{"compound": "Ti5Si3 on top of AlN(0001)", "method": "r2SCAN meta-GGA", "interfacial energy σ [J/m^2]": 1.18}